Task: estimate the r2SCAN+rVV10 result for GaCrTe3 in P21/m.
Answer: number of electrons in occupied 4s states per Ga atom 1.2, centroid of the occupied Ga 4s PDOS (E_VBM = 0) -7.31 eV, number of electrons in occupied 4p states per Ga atom 1.9, number of electrons in occupied 3d states per Cr atom 4.8, centroid of the occupied Cr 3d PDOS (E_VBM = 0) -2.37 eV and number of electrons in occupied 5s states per Te atom 1.7

Task: estimate the r2SCAN+rVV10 result for Tl4YNp3S8 in R-3m.
Answer: number of electrons in occupied 6s states per Tl atom 1.9, centroid of the occupied Tl 6s PDOS (E_VBM = 0) -5.37 eV, number of electrons in occupied 6p states per Tl atom 0.9, number of electrons in occupied 4d states per Y atom 1.7, number of electrons in occupied 6d states per Np atom 2.0 and number of electrons in occupied 5f states per Np atom 4.2